AgAuAs<sub>2</sub>Te<sub>2</sub> [P2<sub>1</sub>] was studied in r2SCAN+rVV10, where its crystallographic density D<sub>x</sub> equals 7.78 g/cm³, its ΔE vs. competing phases equals 104 meV per atom and its atomization energy per atom equals 2.97 eV atom⁻¹.